DFT results

When Tl2PaBr6 (P21/c, no. 14) is calculated with r²SCAN+rVV10, the calculated smallest direct band-gap energy E_g,dir is 1.24 eV and the calculated electronic band gap E_g with SOC included is 1.00 eV.